Computed values

Calculations on tetragonal ZrCl4 in I-42m with HSE06+D3 yield a density ρ of 2.209 g/cm3, an avg. NN distance r_NN of 2.317 Å, a lattice parameter along the a axis of 5.645 Å, a lattice parameter c of 11.00 Å and a ⟨d⟩ from the Zr site to its 4 NNs of 2.317 Å. In the lab, ZrCl4 (P2/c) shows a density of 2.8 g/cm³ (298 K).
With PET-OMat-S (machine-learned potential), we obtain for hexagonal Ga2AlN3 in P63mc a direction-averaged lattice contribution to the thermal conductivity at 300 K of 132.8 W m-1 K-1, a lattice thermal conductivity perpendicular to the c axis at 300 K of 151.3 W m-1 K-1, a lattice thermal conductivity κ_L along c at 300 K of 95.80 W m-1 K-1 and an isotopically pure lattice thermal conductivity κ_pure at 300 K, averaged over x, y and z of 144.1 W m-1 K-1.
With PET-OMat-S (machine-learned potential), we obtain for Y2Fe4Si3Ge in Amm2 a compression modulus of 133 GPa.
Calculations on monoclinic Pb5GeSe6 in C2/m with r²SCAN (remark: doubtful) yield an electron effective mass m* of 0.14 m0.